DFT results

Task: estimate the PBEsol on HSE06 geometries result for Os(Hf) in monoclinic HfO2 (P21/c, monoclinic) (charge +2, spin 1, about C1 symmetry, nucleus: Os with 7 O at 1.88 to 2.09 Å, part of the defect and with the most spin).
Answer: net spin on the atom (in its Voronoi cell) 1.182 electrons

Q: What does r2SCAN on HSE06 geometries give for the Cl(C)–Ti(Si) center in 4H-SiC (4H polytype, charge +2, spin 1/2, on the quasi-cubic site of C and the quasi-cubic site of Si, about Cs symmetry, nucleus: Si with 4 C at 1.85 to 1.94 Å, 2.67 Å from the atom with the most spin, mean of 2 alike)?
A: The net spin on the atom (in its Voronoi cell) is 0.021 electrons.